We ran r2SCAN+D3(BJ) on monoclinic Bi2In2S9Sb2 (C2/m, monoclinic) and found that its theoretical density is 5.368 g cm⁻³, its ⟨d_NN⟩ is 2.625 Å, its length of lattice vector a is 20.27 Å, its lattice constant b is 3.867 Å, its cell length c is 9.535 Å and its β (conventional cell) is 102.5 °. When trigonal HfSe2Te2Ti (P3m1, trigonal) is calculated with HSE06+D3(BJ) (remark: doubtful: it includes the strain energy of another functional's geometry), the formation energy from the elements is -1.1 eV/atom. We ran r²SCAN on orthorhombic As3GaIn5Sb3 (Pmm2, orthorhombic) (+1.2% uniaxial strain parallel to [100]) and found that its E(ε) − E(0) is 0.981 meV atom⁻¹ and its uniaxial normal stress (compression negative) is 0.848 GPa. We ran B3PW91 on tetragonal CsCu2P (I41/amd, tetragonal) (under 1 GPa) and found that its calculated direct band gap is 2.410 eV.